{"formula": "Mo(110) surface with a 1/2 ML (2×1) oxygen overlayer in threefold sites", "case": "surface Mo atom (bonded to O and 10 Mo, and to Cl of the adsorbate; 1.1 Å below the adsorbate-free surface's top heavy atom; one of 4 alike) beside reacted HfCl4 (split into Cl3Hf (on Mo and O) and Cl (on Mo)), coverage 0.89 per nm²", "xc": "r2SCAN on r2SCAN+rVV10 geometries", "remark": "other products may be lower", "Bader charge of Mo (ground state) [e]": 0.32, "Bader charge of Mo (with the core hole, counting its charge) [e]": -0.12, "range of the initial-state Mo 3d5/2 shifts over the like atoms (highest less lowest) [eV]": 0.34}